Simulation summary

formula; space group; theory; bulk elastic modulus [GPa]
Be2GeSiAsP3; P1; r2SCAN; 92
Fe3CoPtNi5; Pm; EAM (force field); 166
IrRh8; I4/mmm; PBEsol; 306
Sc4AsTe3; I4/mmm; PBEsol; 73
Sn3AsTe2; I4/mmm; LDA; 53
SrPdInGa3; Cmcm; r2SCAN; 60
Nb4Mo2Si3Ge; Amm2; PBEsol; 214
ZnGePAs; Cc; PBEsol; 76
HfZr2ZnO; Cmc2_1; MACE-MPA-0 (machine-learned potential); 153
Mg5Sn2; Ibam; PBEsol; 44
Sr2CaAs2O8; R-3m; MACE-MPA-0 (machine-learned potential); 88
NiZn13; C2/m; PET-OMat-S (machine-learned potential); 80
Ag4Ni5; C2/m; PET-OMat-S (machine-learned potential); 127
Ba2Mg2BiSbH2; P2_1/m; PBEsol; 34
Pd4Ag3AuZn2; Amm2; PET-OMAD-S (machine-learned potential); 147
Nb2W3MoC6; Pmm2; PBEsol; 357
V2CSn MAX phase; P6_3/mmc; PET-MAD-S 1.6 (machine-learned potential); 148
ordered AgInS0.5TeSe0.5; C2; HSE06; 43
ordered Cu2Zn0.5Cd0.5GeSe4; Amm2; PET-OMat-S (machine-learned potential); 57
NaSnF2Br; P2_1/m; PET-MAD-S 1.6 (machine-learned potential); 26
GdPd2GaSi2; Cmmm; r2SCAN; 134
TaCoAl2; P4/mmm; PBEsol; 178
InTiO2; C2/m; PBEsol; 130
MgScNi; Cmcm; PBEsol; 61